{"formula": "CaAl2Si2", "sg": "P-3m1", "xc": "DFT-HSE06", "calculated Eg [eV]": 0.00, "measured": "band gap 0 eV (CaAl2Si2 type, a metal, no gap)"}
{"formula": "ordered LiBr0.2Cl0.8", "sg": "R3m, #160", "xc": "DFT-PBE", "calculated minimum vertical gap between the valence and conduction bands [eV]": 4.81}
{"formula": "intermetallic Y2Ga3", "sg": "Fdd2, #43", "xc": "DFT-PBE", "ΔEf [eV per atom]": -0.65}
{"formula": "magnesium indium aluminum telluride MgInAlTe4", "sg": "I-4, #82", "xc": "HSEsol", "cell volume per atom [Å³/atom]": 32.8}